| formula | space group | theory | result |
|---|---|---|---|
| Na4CuTeO6 | C2/c | r²SCAN | hole mass (at 12° from the normal to the ab plane) 3.2 m_e; hole mass (at 12° from a) 42 m_e |
| CuSe₂O₅ (copper(II) diselenite) | P2₁/c | r²SCAN | hole mass (along c) 5.4 m_e; hole mass (along b) 5.7 m_e; hole mass (normal to the bc plane) 24 m_e |
| C₉H₁₈N₄O₅ | P2₁ | r2SCAN+rVV10 | hole mass (along a) 0.96 m_e |
| La(HSO₄)₃ | P6₃ | r²SCAN | hole mass (in the ab plane) 40 m_e; hole mass (along c) 2.8 m_e |